[DFT (r2SCAN)] cubic Th11Ru12C18 [I-43m]: principal EFG component Vzz at the Ru site = -4.84 ×10²¹ V/m², asymmetry parameter of the electric field gradient at Ru = 0.39, magnitude of the Ru quadrupole coupling constant = 53.8 MHz, highest ν_NQR(Ru) = 15.7 MHz